Computed values

We ran r2SCAN on a film, in (110) orientation, of Y₂PtIn (about 10 Å thick, orientation given in the ordered crystal's axes, with gallium in place of the outermost indium) and found that its density of states within about 0.2 eV of the Fermi energy is 0.591 states/eV per atom. We ran HSE06 on substitutional Te on the Sn site in ilmenite-type ZnSnO₃ [R3̄] (sublattice concentration 1/8) and found that its substitutional energy is 3.43 eV. We ran HSE06 on a neutral Cd-on-Te antisite (site 6 of 6) in Cd8SSeTe6 [Cm] (32-atom cell) and found that its theoretical width of the largest electronic gap close to E_F is 0.243 eV and its theoretical energy gap between occupied and unoccupied states is 0.243 eV. We ran r2SCAN on the (100) facet of BaAgGaGe₂ [I4̄m2] (d_slab = 4.6 Å) and found that its work function is 3.25 eV. When the (112̄0) facet of UCuGe [P6̄m2] (d_slab = 10.2 Å) is calculated with PBEsol, the avg. NN distance r_NN is 2.557 Å, the geometric slab thickness excluding atomic radii is 8.441 Å and the minimum interatomic distance is 2.314 Å. We ran HSE06 on RhCu4Al5 [P4/m] and found that its theoretical bandgap is 0.00 eV. When the (100) facet of ordered Mg₀.₅Cd₀.₅S [P4̄m2] (d_slab = 18.3 Å) is calculated with r2SCAN, the VBM depth below vacuum is 6.35 eV. When a neutral vacancy on the Te sublattice (site 6 of 7) in MgCd₅ZnTe₇ [R3m] (supercell of 42 atoms) is calculated with HSE06, the theoretical width of the largest electronic gap close to E_F is 1.643 eV and the theoretical energy gap between occupied and unoccupied states is 1.643 eV. We ran r2SCAN on a neutral Sb antisite on the Pd site (site 3 of 5) in Pd₁₂Au₃Sb [P4/mmm] (32-atom cell, μ_i = μ_i(pure element)) and found that its E_form is -1.01 eV. We ran MACE-MPA-0 (machine-learned potential) on Co₃PtPd₂ [P3m1] and found that its elastic stiffness c44 is 74.79 GPa and its Hill-averaged Poisson ratio is 0.311. We ran r²SCAN+D3(BJ) on ordered W₀.₂Mo₀.₈S₀.₈Se₁.₂ [Cm] and found that its formation energy is -0.85 eV atom⁻¹. We ran RPA@r²SCAN on TaMoRh₈ [Cmmm] and found that its formation energy is -0.15 eV atom⁻¹. When substitutional K on the La site (6-fold site) in La₄Ti₃O₁₂ [R3̄] (sublattice concentration 1/8) is calculated with r2SCAN, the M_tot per cell is 2 Bohr magnetons and the largest local magnetic moment (spin contribution) is 0.200 Bohr magnetons. When substitutional O on the N site in α-Li₃N (sublattice concentration 1/8) is calculated with LAK (remark: doubtful: it includes the strain energy of another functional's geometry), the substitutional energy is -2.71 eV. We ran MACE-MPA-0 (machine-learned potential) on a neutral vacancy on the Al sublattice in C15 ScAl₂ (24-atom supercell, Sc-rich conditions) and found that its E_form is 0.79 eV. When the (100) surface of NbNiSi2 [P4/nmm] (3.5 Å film) is calculated with TM (remark: doubtful: it includes the strain energy of another functional's geometry), the surface energy σ is 2.58 J m⁻². We ran PBEsol on Ba₂AuN [R3̄m] and found that its polycrystalline shear modulus in the Voigt-Reuss-Hill approximation is 18.26 GPa, its isotropic Young's modulus in the Voigt–Reuss–Hill (VRH) scheme is 47.91 GPa, its elastic stiffness c11 is 60.58 GPa, its elastic stiffness c12 is 30.60 GPa and its elastic stiffness c13 is 30.32 GPa. We ran HSE06 on Ti5Rh [P4/mmm] and found that its density of states within about 0.4 eV of the Fermi energy is 0.774 states/eV per atom. We ran r2SCAN on neutral interstitial Ga in SrPt₂GaGe [P4/nmm] (supercell of 30 atoms) and found that its density of states within about 0.4 eV of the Fermi energy is 0.428 states/eV per atom. When LaNiRuGe₂ [I4̄m2] is calculated with vdW-DF, the density of states within about 0.4 eV of the Fermi energy is 0.676 states/eV per atom. We ran PBEsol on the (110) facet of ordered Sr₂.₅Ca₀.₅Zn₂ [P4/mmm] (d_slab = 5.4 Å) and found that its work function is 2.68 eV. When Zr₆RuTeSe [P6̄] is calculated with PET-OMat-S (machine-learned potential), the formation energy is -0.63 eV atom⁻¹. We ran HSE06 on Nb8C3N5 [Amm2] and found that its density of states within about 0.4 eV of the Fermi energy is 0.354 states/eV per atom. When the (100) facet of CuIn₂AsTe₂ [I4̄m2] (d_slab = 4.4 Å) is calculated with HSE06, the VBM depth below vacuum is 4.91 eV. When ordered MgSe₀.₂S₀.₆Te₀.₂ [Cm] is calculated with r2SCAN (remark: doubtful), the conduction-band effective mass is 0.32 m_0. We ran r2SCAN on the (001) facet of VRh [P2/m] (d_slab = 6.5 Å) and found that its avg. NN distance r_NN is 2.576 Å, its geometric slab thickness excluding atomic radii is 4.270 Å and its minimum interatomic distance is 2.558 Å. We ran LDA on the (100) facet of YCoGe₂ [Cmcm] (d_slab = 6.1 Å) and found that its density of states within about 0.2 eV of the Fermi energy is 0.803 states/eV per atom. When a film, in (112̄0) orientation, of RbPdF₆ (about 8 Å thick, orientation given in the ordered crystal's axes, with bromine in place of the outermost fluorine) is calculated with WC, the work function is 6.12 eV. When the (110) facet of B1 NpSe (d_slab = 6.0 Å) is calculated with r2SCAN, the theoretical bandgap is 0.00 eV. When a neutral Au antisite on the Mg site (next to 2 Au and 10 Mg) in Mg₇Au [Fm3̄m] (supercell of 64 atoms) is calculated with r²SCAN+D3(BJ)-ATM (remark: doubtful), the density of states within about 0.4 eV of the Fermi energy is 0.444 states/eV per atom. When substitutional Co on the Pt site (site 1 of 3) in PtPdSi [Pm] (sublattice concentration 1/12) is calculated with HSE06, the substitutional energy is 1.57 eV. We ran r2SCAN on neutral interstitial La in SrLaIr [P3m1] (supercell of 27 atoms) and found that its largest displacement magnitude among host-lattice atoms is 2.515 Å.